## titanium(IV) carbide [Fm-3m, No. 225], rhodium diffusion by exchange with a vacancy, on the Ti sublattice, in a pair with one Ti vacancy
RPBE on r²SCAN geometries results
remark: not checked against measurements
solute–vacancy binding energy (positive = attractive): 0.87 eV

## Mo deposition on an Mo(111) substrate by thermal ALD with sequential exposures to MoCl4 and then SiH4, doses: 10 Pa for 2 s then 100 Pa for 10 s, with 5 s purges
a mean-field microkinetic model on r²SCAN+rVV10//rev-vdW-DF2 (worse than guessing on published processes) results
remark: this model missed its lab check; some by-products' volatility is assumed; self-limited growth, with solid MoSi2 favoured; the outcome rests on a by-product's vapour pressure, which is very unsure
net growth per cycle (GPC) of Mo at 400 °C: 3.7 atoms/nm²

## MgO [Fm-3m], Ga on Mg's site next to interstitial H, charge 0, C3v symmetry, local vibrational mode: the highest of 2, mainly a stretch of Ga-H
r2SCAN meta-GGA results
remark: the neighbours' giving way would lower it by roughly 1%
ν_anh(0→1) of the uncoupled mode: 2250 cm-1
anharmonic first-overtone frequency: 4430 cm-1
anharmonically corrected fundamental band position after H-to-D exchange: 1620 cm-1
ν(H)/ν(D) (anharmonic): 1.389
anharmonic frequency shift relative to the harmonic value: -3.3 %

## amorphous Ga-Zn oxide (Ga:Zn = 1:1), Ga atom (bonded to 4 O; 3.88 Å from the defect) at an O vacancy (charge 0; the missing O was bonded to 3 Ga; nearest metals Ga at 1.6 Å, Ga at 1.7 Å, Ga at 2.4 Å, Zn at 3.0 Å and Zn at 3.4 Å)
r2SCAN meta-GGA results
remark: such values missed their lab check; a learned potential made the glass
gallium-71 quadrupolar coupling C_Q: 22.4 MHz
quadrupolar asymmetry: 0.58

## amorphous SiO2 with 4.1 OH per nm², reaction O-H* + O-PCl2* → (O)2PCl* + HCl (later ligand exchange; following O-H* + PCl3 → O-PCl2* + HCl; the grafted P is bonded to one O of the surface), 1.45 nm² cell
r²SCAN+rVV10 results
remark: one patch of a glass that a learned potential made
ΔZPE‡: -0.03 eV
zero-point vibrational energy (ZPVE) correction to the reaction energy for forming the separated products: -0.12 eV

## non-crystalline In–Ga–Zn oxide with [In]:[Ga]:[Zn] = 1:4:1, O atom (bonded to 1 Ga and 2 Zn; 3.31 Å from the defect) at an O vacancy (charge 0; the missing O was bonded to 3 Ga and 1 Zn; nearest metals Ga at 1.4 Å, Ga at 1.8 Å, Ga at 2.4 Å, Zn at 2.5 Å and Ga at 3.7 Å)
r2SCAN meta-GGA results
remark: not checked against measurements; a learned potential made the glass; with the core hole its sign may differ
initial-state O 1s binding energy relative to the average for oxygen in the defect-free film: -0.84 eV
initial-state oxygen 1s core-electron binding energy minus that of the same atom without the defect: 0.00 eV

## InGaZnO4 (amorphous), Zn atom (neighbours O at 1.86, 1.99, 2.13 and 2.20 Å; nearest metal Ga at 2.91 Å; 2.14 Å from the defect) at an O vacancy (charge +2; the missing O was bonded to 2 Ga and 1 Zn; nearest metals Zn at 2.1 Å, Ga at 2.4 Å, Zn at 2.9 Å, Ga at 2.9 Å and In at 3.1 Å)
r²SCAN ΔSCF results
remark: not checked against measurements; a learned potential made the glass; without the cell's charged background, about 0.2 eV higher per unit of positive charge
ΔEB(Zn 2p) with respect to the pristine-film Zn average: 0.42 eV

## α-Al2O3 [R-3c], N on O's site next to Zr on Al's site, in its lowest form at each charge
HSE06 hybrid DFT results
remark: the supercell may bias an open shell's anisotropy; its two charges lie on unlike sites or axes; not checked against measurements
(0/-1) charge transition level above the VBM at -1.5% hydrostatic volume change: 6.992 eV
(0/-1) charge transition level above the VBM at +1.5% hydrostatic volume change: 6.853 eV
defect level E(0/-1) − Ev, (001) biaxial strain of -2%: 7.039 eV
defect level E(0/-1) − Ev, (001) biaxial strain of +2%: 6.567 eV
Fermi level above EV at which the stable charge state changes between 0 and -1, for the lowest-energy defect orientation at -1% strain under uniaxial stress along [100]: 6.925 eV
Fermi level above EV at which the stable charge state changes between 0 and -1, for the lowest-energy defect orientation at +1% strain under uniaxial stress along [100]: 6.848 eV

## aqueous conversion of [Zr(C6H5O7)(H2O)5]⁺ (square antiprismatic, singlet, ligand bound by 1 alcohol O and 2 carboxyl O, protonated at carboxyl O) to [Zr(C6H6O7)(OH)(H2O)4]⁺ (pentagonal bipyramidal, singlet, ligand bound by 1 alcohol O and 1 carboxyl O, protonated at carboxyl O ×2), balanced by liquid water; ligand, in any protonation state: citrate
LC-ωPBE-D3(BJ)/SMD//B3LYP-D4 with no outer waters results
remark: not checked against measurements
ΔG°(25 °C): 11.1 kJ mol⁻¹

## zinc-blende ZnS [F-43m, No. 216], Au_{i} defect, lowest-energy structure on the migration pathway
DFT (PBEsol) results
remark: not checked against measurements
lowest diagonal component of the elastic dipole tensor in its principal axes, for charge state +1 and a Fermi level at the valence band edge (positive if it swells the crystal): 11.9 eV
second-largest principal value of the elastic dipole tensor Pij at q = +1 with the Fermi level at the valence band edge (positive sign for expansion): 13.7 eV
largest eigenvalue of the defect force-dipole tensor at charge +1, with the Fermi level at the valence band edge (positive when the defect expands the lattice): 16.4 eV

## wurtzite GaN [P63mc], Mn on Ga's site, charge +1, spin 3/2, about Cs symmetry, nucleus: N with 1 Mn at 1.88 Å and 3 Ga at 2.00 to 2.01 Å, 1.88 Å from the atom with the most spin
HSE06 hybrid DFT results
a_iso(¹⁴N): -4.00 MHz
axial part b of the ¹⁴N hyperfine interaction (A∥ = a_iso + 2b): -2.44 MHz
¹⁴N nuclear quadrupole coupling constant: 1.43 MHz
η_EFG: 0.33
site spin magnetisation (Voronoi-cell integration): -0.101 electrons
local s-channel spin population (PAW-sphere projection): -0.006 electrons

## Zn2SnO4 (P4122) with Cl on 1.56% of the O sites (7.7×10²⁰ cm⁻³), periodic array of neutral dopants, site beside 3 Zn and 1 Sn, at the undoped r2SCAN lattice, no spin-orbit coupling
TASK on r²SCAN geometries results
remark: the same calculation in HSE06 missed its lab check
calculated Δ(EC − EV) on doping for the host-like band edges: -0.010 eV

## alpha-quartz germanium(IV) oxide [P3121, No. 152], Vac_{Ge} defect, spin magnetic moments of 0 and 1 μB in charge states -2 and -3, respectively, metastable in charge state -2
DD-r²SCAN results
remark: one charge is never the lowest (negative U); an unsure charge correction
offset ΔQ of the potential energy curve minima for charge states -2 and -3: 20.48 amu^½ Å
peak atomic displacement for the -2/-3 charge-state pair: 1.69 Å

## amorphous In-Ga-Zn oxide (In:Ga:Zn = 3:1:1), Ga atom (bonded to 5 O; 3.67 Å from the defect) at interstitial H (charge -1; as H on metal; nearest metals In at 1.8 Å, In at 2.3 Å, In at 2.7 Å, In at 3.0 Å and Ga at 3.2 Å)
LAK on r²SCAN geometries results
remark: such values missed their lab check; a learned potential made the glass; usually not the lowest form at this charge
gallium-71 quadrupolar coupling C_Q: 6.7 MHz

## gaseous Ru(NH2)3F2
ωB97X-D3(BJ) results
electric dipole moment: 0.16 D

## a single Zr adatom at a close-packed step of Rh(100)
transition-state theory on PBEsol results
remark: the same calculation in r2SCAN+rVV10 missed its lab check on barriers
adatom jump rate per path on the terrace at 25 °C: 0.032 s⁻¹
adatom jump rate per path on the terrace at 100 °C: 19 s⁻¹
adatom jump rate per path on the terrace at 250 °C: 28000 s⁻¹
adatom jump rate per path on the terrace at 400 °C: 1.6e+06 s⁻¹

## HfO2 (amorphous, surface OH: 6.7 nm⁻²), band of the O-H stretch of hydrogen-bonded OH bonded to Hf (one mode per cell) at the reacting site before the step O-H* + MoO2Cl2 → O-MoO2Cl* + HCl, 1.2 nm² supercell
DFT (PBEsol) results
remark: not checked against measurements; one small patch, and a learned potential made the glass
infrared intensity I⊥ (per cell, field perpendicular to the surface plane): 39 km/mol

## zinc-blende carborundum, Be_{Si} defect, 3C polytype, charge -1, spin 1/2, about C3v symmetry, nucleus: C with 1 Be at 1.82 Å and 3 Si at 1.85 to 1.86 Å, 3.22 Å from the atom with the most spin, mean of 3 alike
HSE06 hybrid DFT results
A(¹³C) principal value (smallest in magnitude): 5.47 MHz
intermediate-magnitude principal value of the ¹³C hyperfine tensor: 5.61 MHz
¹³C hyperfine tensor eigenvalue with the largest absolute value: 17.7 MHz
part of the ¹³C hyperfine constant a_iso due to core-electron spin polarization: -4.09 MHz

## indium gallium oxide (amorphous, 2 In per 1 Ga), O atom (neighbours Ga at 1.92 Å (which has 5 O), In at 2.04 Å (5 O), In at 2.13 Å (5 O)), defect-free, melt-quenched sample 3, broadened by 1 eV, energy scale aligned to the experimental peak of ZnO
LAK with a full core hole on r²SCAN geometries results
remark: not checked against measurements; a learned potential made the glass
O K-edge absorption cross section at the 1st of 5 peaks: 0.58 Mb
O K-edge absorption cross section at the 2nd of 5 peaks: 0.77 Mb
photoabsorption cross-section σ at the 3rd of 5 O K-edge peaks: 0.75 Mb
O K-edge absorption cross section at the 4th of 5 peaks: 0.68 Mb
O K-edge absorption cross section at the 5th of 5 peaks: 0.48 Mb

## amorphous phase of Y2Si2O7, reaction Y-O + NH3 → Y-NH2 + H-O of one molecule with one Y-O bond, at one 2.39 Å bond picked for a low transition state, with the attacked Y bonded to 8 O, and the leaving O to 1 Si and 2 Y at angles of 92° and 112° to the bond, before the molecule comes
r²SCAN+rVV10 results
remark: a learned potential made the glass
QTAIM charge of the attacked Y center: 2.27 e
Bader charge of the leaving oxygen: -1.57 e

## polar orthorhombic (Pca21) HfO2 with Ca on 6.25% of the cation sites and Ta on 12.5% of the cation sites, 0 GPa, Hf26Ta4Ca2O64 quasirandom supercell, single configuration
r²SCAN+rVV10 results
remark: the atoms moved further after the cell was relaxed, which leaves some stress
average Z*_Born(Ta): 6.16 e
average Z*_Born(Hf): 5.23 e
average Z*_Born(Ca): 2.57 e
average Z*_Born(O): -2.59 e

## AlH(CH3)2(ads) → Al(CH3)2(ads) + H(ads) on Al-terminated Al3Ti(110), N(CH3)2-precovered at 3.6 nm⁻², 1.4 nm² surface supercell
rev-vdW-DF2 results
remark: this method puts whole depositions too far uphill; the layer rearranges into a higher form than its reference, and a lower one may exist; an adsorbed state may be short-lived; it may split as it lands
reaction energy E_rxn, non-interacting separate adsorbates: -0.12 eV

## bilayer of a-Al2O3 on top of a-SiO2, O atom (bonded to 1 H at 1.02 Å, 1 Si at 1.75 Å and 1 Al at 1.85 Å; bonded to the added H; 0.5 Å into the amorphous SiO2 from the interface) at interstitial H (charge +1; 0.1 Å into the amorphous Al2O3 from the interface) in a stack
HSE06 hybrid DFT results
remark: one small model of the interface; includes a wider rearrangement of the stack
ground-state IAO charge of O: -0.79 e

## hydrolysis of Si(OH)3-OSi(CH3)3 at the Si-O bond by H2O in water (cluster model of a silylated oxide or low-k film), +3 explicit H2O, pure H2O, associative
LC-ωPBE-D3(BJ)/SMD//B3LYP-D4 results
remark: this method missed its lab check; in ωB97M-V/SMD it lies below a neighboring minimum, so is no barrier from that side
ΔG_TS1 vs. isolated reactants (Si–O bond making plus 2 H transfers, T = 25 °C): 92.8 kJ mol⁻¹
G(TS2) − G(separated reactants) for H transfer at 25 °C: 93.5 kJ mol⁻¹
relative Gibbs energy of TS3 (Si-O scission, 25 °C, separated reactants = 0): 81.4 kJ mol⁻¹

## fluorine substituting for oxygen in amorphous gallium zinc oxide with Ga:Zn = 5:1, for EF at the conduction band minimum and ½F2 and ½O2 reservoirs, at the oxygen site formerly bound to gallium at 1.84, 1.88 and 1.90 Å
HSE06 hybrid DFT results
remark: a learned potential made the glass; not checked against measurements; one site in one model; includes a lasting rearrangement of the glass
ΔEf (charge -1): 0.32 eV

## I loss from adsorbed SiH2I2 to give SiH2I* and I* on the Co/Si termination of CoSi(100) after preadsorption of 4.3 PF3/nm², 1.17 nm² surface supercell
harmonic transition-state theory on RPBE//rev-vdW-DF2 results
remark: only an estimate, as no saddle converged; the reactant is unbound in this method, so this means little
log10(k1/s⁻¹), forward step, T = 200 °C: -12.6
log10(k1/s⁻¹), forward step, T = 300 °C: -8.4
log10(k1/s⁻¹), forward step, T = 400 °C: -5.4

## unsupported 6-cation-layer Hf0.5Zr0.5O2 (001) slab cleaved from the antipolar Pbca phase, indexed on a 10.0 × 5.2 × 5.1 Å cell, Hf and Zr in alternate planes, bare, doped with 1 La for Hf and 1 interstitial H per 53 Å² cell, dopants in the second cation layer
r²SCAN+rVV10 results
remark: not checked against measurements; the k-mesh can miss a band edge
depth of the valence band maximum below the vacuum level of the face near the dopants: 7.03 eV
IE (face away from the dopants): 7.08 eV
electron affinity χ on the dopant side: 3.05 eV
E_vac − E_CBM at the far surface: 3.10 eV
calculated band-gap energy (counting any surface states): 4.0 eV

## the gas-phase reaction HfCpCl3 + B(OH)(OSiH3)2 → Hf(OB(OSiH3)2)Cl3 + CpH, second reactant: a molecular model of boron's hydroxyl; surface modeled: silica
transition-state theory with Eckart tunneling on r²SCAN-D4//ωB97X-D3(BJ) results
remark: not checked against measurements; another of the model's groups binds in the highest saddle, which may lie too low; part of the path wasn't followed, so the barrier may be higher
log10 rate constant (cm3 molecule-1 s-1, 100 °C, high-P limit): -23.6
log10 rate constant (cm3 molecule-1 s-1, 200 °C, high-P limit): -22.3
log10 rate constant (cm3 molecule-1 s-1, 300 °C, high-P limit): -21.4
log10 rate constant (cm3 molecule-1 s-1, 400 °C, high-P limit): -20.7

## gaseous SeO(OH), name: hydroxooxoselenium
binary-encounter-Bethe (BEB) theory on G0W0 levels//ωB97X-D3(BJ) results
remark: not checked against measurements
σ_ion (total, electron impact, 10 eV): 0.0524 Å²
σ_ion (total, electron impact, 12 eV): 0.225 Å²
σ_ion (total, electron impact, 15 eV): 0.835 Å²
σ_ion (total, electron impact, 20 eV): 2.31 Å²
σ_ion (total, electron impact, 30 eV): 4.51 Å²
σ_ion (total, electron impact, 50 eV): 6.55 Å²

## indium gallium oxide (amorphous, 1 In per 1 Ga), O atom (bonded to 2 In and 1 Ga at 1.86 to 2.27 Å), melt-quench model no. 5, without defects
r²SCAN with semicore states results
remark: such values missed their lab check; a learned potential made the glass
¹⁷O quadrupolar coupling constant C_Q: 5.08 MHz

## c-elemental silicon, Se_{Si}-In_{Si}, overall spin moment 0 μB when the defect charge is +1, 1 μB when it is 0
r2SCAN meta-GGA results
remark: such energies were too low in their lab check
Eem for electron capture at q = +1 (vertical, if radiative): 0.12 eV
optical ionization energy (vertical) for electron detrapping from charge 0: 0.21 eV
vertical transition energy for radiative hole capture, initial charge state 0: 0.57 eV
optical ionization energy (vertical) for hole detrapping from charge +1: 0.65 eV

## scission of the Hf–O linkage in Hf(OH)3–OY(OH)2(H2O) (cluster representing doped or mixed HfO2) by H2O2 in water, with no O–O cleavage of the etchant, 3 additional explicit H₂O, etchant at 1 mol L⁻¹, path starting with binding of the new group at the metal center
r²SCAN-D4/SMD//B3LYP-D4 results
remark: this method missed its lab check; includes the metal's uptake of water; the metal may hold too few waters; forms with a further bridge, which can be much lower, were left out
free energy of the pre-reaction complex with respect to the isolated reactants at 25 °C: -106.0 kJ mol⁻¹
ΔG at 25 °C from the separated reactants to the first transition state (Hf–O bond formation with hydrogen transfer): -91.1 kJ mol⁻¹
Gibbs energy change at 25 °C from the separated reactants to the first intermediate (bond uncleaved, metal bearing a new group other than water): -126.6 kJ mol⁻¹
free energy of the second transition state (2 hydrogen transfers) with respect to the isolated reactants at 25 °C: -124.7 kJ mol⁻¹
relative Gibbs energy ΔG of INT2 (bond uncleaved, incoming non-water group bound to the metal, 25 °C, separated reactants as zero): -139.7 kJ mol⁻¹
relative Gibbs energy of TS3 (Hf-O scission, 25 °C, separated reactants = 0): -82.1 kJ mol⁻¹